First-principles data

rhombohedral Pd6La2P (space group R-3m) by MACE-MPA-0 (machine-learned potential) → formation energy -0.88 eV/atom
NaBaAgSnSe4 (space group I-4) by DFT-r2SCAN → formation energy -1.10 eV/atom
Ca2Au6Sb (space group P-3m1) by DFT-r2SCAN → formation energy -0.56 eV/atom
orthorhombic BeGeN2 (space group Pna21) by MS-PBEl (remark: doubtful: it includes the strain energy of another functional's geometry) → formation energy -0.60 eV/atom
tetragonal V4N5 (space group I4/m) by DFT-r2SCAN → formation energy -1.16 eV/atom
orthorhombic Zn2HgMg2Te5 (space group Imm2) by r2SCAN+rVV10 → formation energy -0.64 eV/atom
monoclinic PbSn2Sr3Ba3Ge3 (space group C2) by r2SCAN+rVV10+SOC (remark: doubtful: it includes the strain energy of another functional's geometry) → formation energy -0.76 eV/atom
RbK7H2Cl2Br4 (space group Cm) by DFT-PBEsol → formation energy -1.46 eV/atom
rhombohedral In3MgCaSr3 (space group R3m) by r2SCAN+SOC (remark: doubtful: it includes the strain energy of another functional's geometry) → formation energy -0.44 eV/atom
trigonal InMnCsCl6 (space group P312) by PET-OMat-S (machine-learned potential) → formation energy -1.54 eV/atom
Pb5Se3Te2 (space group Immm) by r2SCAN+rVV10+SOC (remark: doubtful: it includes the strain energy of another functional's geometry) → formation energy -0.48 eV/atom
tetragonal WLiRbO4 (space group I-4) by DFT-r2SCAN → formation energy -2.41 eV/atom